Simulation summary

r²SCAN+rVV10 gives HgS (Pmn21) a splitting of the top two valence bands of 0.00 eV. r²SCAN with spin–orbit coupling predicts that K2S2O6 (No. 150) has a band gap Eg including spin-orbit coupling (r2SCAN) of 6.01 eV. r2SCAN meta-GGA gives CrNi12Sb3 (chromium nickel antimonide) (No. 123) an occupation n_3d per Cr atom of 5.0, a normalized first moment of the occupied Cr 3d projected density of states about EF of -2.29 eV, an occupation n_3d per Ni atom of 8.9, a normalized first moment of the occupied Ni 3d projected density of states about EF of -2.04 eV, an occupation n_5s per Sb atom of 1.6 and a normalized first moment of the occupied Sb 5s projected density of states about EF of -11.09 eV. r2SCAN meta-GGA predicts that the Mg-Zn compound Mg5Zn2 (No. 15) has a width of the photon-energy range with hyperbolic dispersion of 0.00 eV and an average imaginary part of the interband relative permittivity (800–2500 nm) of 72. r2SCAN meta-GGA gives CaPtAu2 (P4/mmm) a 450 nm reflectance of 54 %, a 550 nm reflectance of 57 %, a 633 nm reflectance of 67 % and a 650 nm reflectance of 69 %. r2SCAN meta-GGA predicts that the V-Rh-Pt compound VRhPt6 (No. 123) has a magnitude of ms(V) with SOC of 1.38 μ_B and a magnitude of ms(Rh) with SOC of 0.47 μ_B. r2SCAN meta-GGA gives the La-Ru-Zn compound La6Ru2Zn (No. 12) an ε′(633 nm) of -4.0 and an ε″(633 nm) of 22. r2SCAN meta-GGA gives LaNiSb (lanthanum nickel antimonide) (No. 187) a nearest-neighbour bond length d(Ni–Sb) of 2.53 Å and a nearest-neighbour bond length d(La–Sb) of 3.32 Å. r2SCAN meta-GGA predicts that the Cr-Ru-Ir compound CrRu6Ir2 (No. 12) has an occupation n_3d per Cr atom of 5.0, a normalized first moment of the occupied Cr 3d projected density of states about EF of -2.20 eV, an occupation n_4d per Ru atom of 7.2, a normalized first moment of the occupied Ru 4d projected density of states about EF of -3.30 eV, an occupation n_5d per Ir atom of 7.8 and a normalized first moment of the occupied Ir 5d projected density of states about EF of -3.92 eV. r2SCAN meta-GGA predicts that the Sr-Ag-In-Ga compound Sr2AgIn3Ga4 (No. 115) has an occupation n_4d per Ag atom of 9.8, a normalized first moment of the occupied Ag 4d projected density of states about EF of -5.00 eV, an occupation n_5s per In atom of 1.1, a normalized first moment of the occupied In 5s projected density of states about EF of -6.17 eV, an occupation n_5p per In atom of 2.3 and a normalized first moment of the occupied In 5p projected density of states about EF of -3.21 eV. r2SCAN meta-GGA predicts that the Ta-Ni-Zn compound TaNi6Zn (No. 187) has a principal EFG component Vzz at the Ta site of -2.60 ×10²¹ V/m², a tantalum electric field gradient (EFG) asymmetry parameter of 0.00, a magnitude of CQ(Ta) of 199 MHz, a highest Ta NQR frequency of 42.6 MHz, a principal EFG component Vzz at the Zn site of -0.17 ×10²¹ V/m² and a zinc electric field gradient (EFG) asymmetry parameter of 0.00. r2SCAN meta-GGA gives Y2Bi2O7 (yttrium bismuth oxide) (No. 227) a mean Bader basin volume V_Bader of Y of 13.0 Å³, a mean Bader basin volume V_Bader of Bi of 15.8 Å³ and a mean Bader basin volume V_Bader of O of 14.4 Å³. r²SCAN+rVV10 predicts that Ag2InSnSe4 (Pmn21) has a principal EFG component Vzz at the Ag site of 2.41 ×10²¹ V/m², a silver electric field gradient (EFG) asymmetry parameter of 0.54, a principal EFG component Vzz at the In site of -1.67 ×10²¹ V/m², an indium electric field gradient (EFG) asymmetry parameter of 0.93, a magnitude of CQ(In) of 31.1 MHz and a highest In NQR frequency of 4.80 MHz. r2SCAN meta-GGA predicts that Sr2Au4Zn2Ga (I4/mmm) has a magnitude of CQ(Zn) of 0.680 MHz, a highest Zn NQR frequency of 0.204 MHz, a principal EFG component Vzz at the Ga site of 6.30 ×10²¹ V/m², a gallium electric field gradient (EFG) asymmetry parameter of 0.00, a magnitude of CQ(Ga) of 26.1 MHz and a highest Ga NQR frequency of 13.0 MHz. r²SCAN+rVV10 predicts that C6H5N3O (No. 14) has an effective mass of holes in the a direction of 1.8 mₑ and a hole effective mass perpendicular to the ab plane of 2.0 mₑ. r2SCAN meta-GGA predicts that the Nb-Co-Pt compound Nb2CoPt (No. 123) has a Curie–Weiss temperature of -172 K. r²SCAN+U gives LiFeV(PO4)2(OH)2 (P1) an energy above the ground-state hull of 14 meV per atom and a crystallographic density Dx of 3.19 g/cm3. r2SCAN meta-GGA gives Sc4TeS2 (No. 63) a bulk modulus B0 of 89 GPa. r2SCAN meta-GGA predicts that InGa7O12 (P-1) has a conduction-band density-of-states effective mass of 0.26 mₑ, a Nc at 300 K of 3.2e+18 per cm³, a gap to the next-higher conduction band of 3.19 eV, a hole mass of 4.8 mₑ, a valence band DOS mass of 9.6 mₑ and a valence band effective density of states Nv at 300 K of 7.4e+20 per cm³. r2SCAN meta-GGA gives the Ti-Ta-Mo compound TiTa2Mo6 (No. 162) a magnitude of CQ(Mo) of 0.504 MHz and a highest Mo NQR frequency of 0.151 MHz. r²SCAN+U predicts that ZnFe2V3O11 (zinc iron vanadium oxide) (No. 2) has a nearest-neighbour bond length d(V–O) of 1.64 Å, a nearest-neighbour bond length d(Fe–O) of 1.89 Å and a nearest-neighbour bond length d(Zn–O) of 1.90 Å. r2SCAN meta-GGA gives the Ti-W-Co compound Ti4WCo3 (No. 123) a principal EFG component Vzz at the W site of 19.8 ×10²¹ V/m² and a tungsten electric field gradient (EFG) asymmetry parameter of 0.00. r²SCAN+rVV10 predicts that Cs2LiIrCl6 (cesium lithium iridium chloride) (No. 164) has an energy above the ground-state hull of 0.0 meV per atom, a cohesion energy of 3.62 eV atom⁻¹, a crystallographic density Dx of 4.31 g/cm3 and a formation energy E_f calculated with spin–orbit coupling (SOC) of -1.760 eV atom⁻¹. r²SCAN+rVV10 predicts that La6SbS5 (C2/m) (remark: metallic, and in good metals electrons carry most of the heat) has a K/μ of 1.90, a longitudinal speed of sound of 4.86 km/s, a shear sound velocity of 2.70 km/s, an average speed of sound of 3.01 km/s, a T_Debye of 299 K and a κ_min of 0.64 W/mK. r2SCAN meta-GGA predicts that the Sr-Pd-Ga compound SrPd3Ga5 (No. 63) has a principal EFG component Vzz at the Sr site of 1.43 ×10²¹ V/m², a strontium electric field gradient (EFG) asymmetry parameter of 0.73, a magnitude of CQ(Sr) of 10.6 MHz and a highest Sr NQR frequency of 1.69 MHz. r2SCAN meta-GGA predicts that CuBaO2Br (No. 63) has a C44 of 13.6 GPa, a C55 of 21.0 GPa and a C66 of 14.6 GPa. r²SCAN with spin–orbit coupling gives Al5P3S3 (No. 25) an energy separation of the spin-split valence bands of 0.00 meV and a conduction-band spin splitting Δc of 0.00 meV. r2SCAN meta-GGA predicts that the La-Pt-In compound LaPt2In7 (No. 139) has a principal EFG component Vzz at the La site of 1.75 ×10²¹ V/m², a lanthanum electric field gradient (EFG) asymmetry parameter of 0.00, a magnitude of CQ(La) of 8.69 MHz and a highest La NQR frequency of 1.86 MHz. r2SCAN meta-GGA gives the Mn-Pd compound MnPd3 (No. 139) a formation energy from the elements of -0.35 eV atom⁻¹. r2SCAN meta-GGA predicts that the Sr-Sc-Au-Ga compound Sr2ScAu4Ga3 (No. 115) has an imaginary dielectric function ε2 (interband only) at 3 eV of 6.5 and an imaginary dielectric function ε2 (interband only) at 5 eV of 5.1. r2SCAN meta-GGA predicts that NaLiP2O6 (C2/c) has a splitting of the top two valence bands of 0.00 eV. r2SCAN meta-GGA predicts that the Ta-Ni-Ir compound TaNiIr (No. 194) has an imaginary dielectric function ε2 (interband only) at 0.5 eV of 44, an imaginary dielectric function ε2 (interband only) at 0.75 eV of 44, an imaginary dielectric function ε2 (interband only) at 1 eV of 33, an imaginary dielectric function ε2 (interband only) at 1.25 eV of 34, an imaginary dielectric function ε2 (interband only) at 1.5 eV of 28 and an imaginary dielectric function ε2 (interband only) at 2 eV of 17.